Calculated properties

Task: estimate the DD-r²SCAN result for a carbon–vacancy defect pair (CN–VN) in beta-silicon nitride (minimum-energy configuration at every charge state) (remark: not checked against measurements).
Answer: Ω_rel for q = +2 with EF at the valence-band maximum 8.8 Å^3, V_rel (q = +2, EF = CBM) 13.3 Å^3, rate of change of the formation energy with equibiaxial tensile strain in (001), charge +2, Fermi level at the top of the valence band -357 meV/%, rate of change of the formation energy with uniaxial-stress tensile strain along [100], q = +2, Fermi energy at the valence band edge, lowest value over orientations -163 meV/% and maximum strain derivative of the defect formation energy over orientations, uniaxial tension along [100], charge state +2, Fermi level at the VBM -66 meV/%

Task: estimate the r²SCAN result for an SnS-type monolayer of GeS (at -2% strain along the zigzag axis with the other axis held, in a form with the cell's two metals shifted opposite ways, on the polar form's lattice) (remark: not checked against measurements).
Answer: E − E_polar 263.10 meV per 4-atom cell